PBE0-D3(BJ)//ωB97X-D3(BJ) predicts that the gas-phase dissociative ionization e⁻ + Co(CO)(NO)(CNMe) → Co(NO)(CNMe) + CO⁺ + 2 e⁻ (CNMe: methyl isocyanide) (remark: not checked against measurements) has a thermochemical threshold energy at 0 K of 15.45 eV.

ωB97M-V//ωB97X-D3(BJ) gives dissociative electron capture by gaseous AlBr3(CO) to form atomic bromine and AlBr2(CO)⁻ (a loose cluster of fragments) (remark: not checked against measurements) a thermochemical threshold energy at 0 K of 1.92 eV.